First-principles data

With PET-OMat-S (machine-learned potential), we obtain for tetragonal AlNb2Ru3 (P4/mmm) a modulus of rigidity (Hill average) of 79.59 GPa, a Hill Young's modulus EH of 213.1 GPa, an elastic stiffness coefficient c11 of 298.4 GPa, an elastic stiffness coefficient c12 of 187.0 GPa, an elastic stiffness coefficient c13 of 170.3 GPa and an elastic stiffness coefficient c33 of 324.4 GPa.
With mBEEF, we obtain for cubic MgIrSb (F-43m) a DOS within ~0.2 eV of EF of 0.561 states/eV per atom and a ⟨vF⟩ of 7.241 10⁵ m/s.
Calculations on In2AlAs3 (Cm) with HSE12s yield a calculated electronic band gap of 0.00 eV.
With DFT-LDA, we obtain for antiperovskite Ba3SnO (Pm-3m) a formation energy from the elements of -1.57 eV per atom.
Calculations on cubic TiW2 (Fd-3m) with DFT (PBEsol) yield a formation energy from the elements of 0.05 eV per atom.
With DFT (PBEsol), we obtain for tetragonal CdHg2Zn2Se5 (I-4m2) an average volume per atom of 26.0 Å3/atom.
With MS2, we obtain for cubic ZrRhAs (F-43m) an average volume per atom of 18.5 Å3/atom.
With r²SCAN+D3(BJ), we obtain for tetragonal Sr2CdMoO6 (I4/m) an electron band mass of 2.69 m_e.
Calculations on Cs4Au4Se2TeS (Imm2) (on the lattice of Rb4Au4Se2TeS) with vdW-DF3-opt1 yield a calculated lowest direct bandgap of 1.722 eV.
With DFT (PBEsol), we obtain for orthorhombic B4P2AsSb (Amm2) a min. optical phonon freq. at Γ (imag. as negative) of 113.1 cm-1.
With HSE06 hybrid DFT, we obtain for Ti4As5 (I4/m) a calculated electronic band gap of 0.00 eV.
Calculations on cubic Ba2TiSnSe6 (Fm-3m) with DFT (PBEsol) yield a formation energy from the elements of -1.12 eV per atom.
With DFT-LDA, we obtain for stannite-type copper zinc germanium sulfide a formation energy from the elements of -0.57 eV per atom.
Calculations on tetragonal VNi6Cd (P4/mmm) with DFT (PBEsol) yield an elastic stiffness coefficient c33 of 273.4 GPa, an elastic stiffness coefficient c44 of 117.5 GPa, a polycrystalline Poisson's ratio ν (Hill average) of 0.312, a polycrystalline longitudinal sound velocity of 5.875 km s⁻¹, a polycrystalline shear wave velocity of 3.072 km s⁻¹ and a Debye characteristic temperature from elastic data of 453.2 K.
With r2SCAN meta-GGA, we obtain for InGa3As4 (Amm2) an average distance from Ga to its 4 nearest neighbors of 2.479 Å.
Calculations on orthorhombic Ta2SnVS8 (Pmm2) with rVV10 yield a DOS within ~0.4 eV of EF of 0.409 states/eV per atom, a spin polarisation in the vicinity of the Fermi level of -18.55 % and a largest atomic spin magnetic moment of 1.176 μ_B.
With r2SCAN meta-GGA, we obtain for monoclinic BeMgCd2Te3Se (Cm) an average high-frequency dielectric constant of 6.520 and a n∞ (orientational average) of 2.554.
Calculations on orthorhombic MgCd5Te6 (C222) with r2SCAN meta-GGA yield a lattice parameter a of 6.543 Å, a b lattice parameter of 19.62 Å, a c lattice constant of 6.543 Å, a ρ_calc of 5.346 g/cc and an average nearest-neighbor distance of 2.822 Å.
With DFT-LDA, we obtain for rhombohedral SrIrGe2 (R-3m) (+1.5% isotropic strain within the (0001) plane) an average volume per atom of 20.6 Å3/atom.
With r2SCAN meta-GGA, we obtain for tetragonal Li2InGaSe4 (I-4) an average volume per atom of 24.8 Å3/atom.
With DFT (PBEsol), we obtain for trigonal MnHfN2 (P3m1) an average volume per atom of 10.7 Å3/atom.
Calculations on monoclinic Cs2K2Cd4AsP3 (Cm) with DFT (PBEsol) yield an average volume per atom of 29.9 Å3/atom.
Calculations on Y2C electride (R-3m) with DFT (PBEsol) yield a calculated electronic band gap of 0.00 eV. In the lab, it shows a band gap of 0 eV (metallic, no gap).
With DFT (PBEsol), we obtain for cubic KLiTa2O6 (Fm-3m) a modulus of rigidity (Hill average) of 119.9 GPa, a Hill Young's modulus EH of 301.4 GPa, an ω_max(Γ) of the simulation cell of 955.6 cm-1, a polycrystalline Poisson's ratio ν (Hill average) of 0.257, a polycrystalline longitudinal sound velocity of 7.383 km s⁻¹ and a polycrystalline shear wave velocity of 4.221 km s⁻¹.